DFT results

r2SCAN+rVV10 run on unsupported 16-cation-layer Hf0.5Zr0.5O2 (011) slab cleaved from the monoclinic P21/c phase, plane-by-plane Hf/Zr ordering, uncovered surfaces (remark: not checked against measurements) finished: average net cation charge from Bader analysis in cation layer 13, counted from the termination with the higher vacuum level = 2.66 e, average net cation charge from Bader analysis in cation layer 14, counted from the termination with the higher vacuum level = 2.66 e, average net cation charge from Bader analysis in cation layer 15, counted from the termination with the higher vacuum level = 2.65 e, average net cation charge from Bader analysis in cation layer 16, counted from the termination with the higher vacuum level = 2.59 e